Calculated properties

GGA-PBEsol gives Ga₅Ru₂Sr [Immm] an E_form of -0.33 eV per atom. r²SCAN predicts that Y₆GeTe₃Se₂ [C2/m] has an E_form of -1.72 eV per atom. r²SCAN gives PdBaF₅ [Immm] (-0.5% biaxial strain in the (001) plane) an average DOS within approximately ±0.2 eV of the Fermi level of 0.085 states/eV per atom, a strain energy of 0.829 meV/atom and a mean in-plane stress σ_∥ (positive = tensile) of -0.884 GPa. GGA-PBEsol predicts that In₅N₂P₂Sb [I-4m2] has an atomic volume of 22.5 Å³ per atom. GGA-PBEsol predicts that Zn₅MgSe₂Te₄ [P3m1] has an electron effective mass m* of 0.10 m_0. PET-OMat-S (machine-learned potential) gives Ni₇Pt₂Fe₂ [C2/m] a bulk modulus B_0 of 196 GPa. r²SCAN+D3(BJ) gives Pt₂SnSe₆ [C2/m] (+0.5% uniaxial strain along [010]) a length of lattice vector a of 11.78 angstrom, a b lattice parameter of 3.765 angstrom, a unit-cell parameter c of 10.34 angstrom, a mass density of 7.749 g cm⁻³, an average distance from each atom to its closest neighbor of 2.529 angstrom and a shortest Pt–neighbor distance in the first coordination shell of 2.501 angstrom. GGA-PBEsol predicts that Hg₄Mg₂SSe₅ [P3m1] (-2% biaxial strain in the (0001) plane) has an atomic volume of 26.8 Å³ per atom. PET-OMat-S (machine-learned potential) gives Pt₅Ir₂Ge₃Si₅ [R3m] (remark: without LO-TO splitting) a top zone-centre optical mode of 348 cm⁻¹. GGA-PBEsol gives SnIn₃Sc₃Se₈ [R-3m] an atomic volume of 25.5 Å³ per atom. PET-OMat-S (machine-learned potential) predicts that SnNi2AuIn2 [Cmmm] has a Hill shear modulus of 31.77 GPa, a Hill-averaged Young's modulus of 85.54 GPa, a Poisson's ratio (Voigt–Reuss–Hill average) of 0.346, an aggregate compressional wave velocity V_P of 3.769 km s⁻¹, a polycrystalline transverse sound velocity of 1.828 km s⁻¹ and a θ_D from elastic constants of 228.1 K. GGA-PBEsol predicts that Zn₂HgMg₂S₅ [I-4m2] (on the lattice of Mg2HgZn2Se5) has a calculated band gap E_g of 1.05 eV.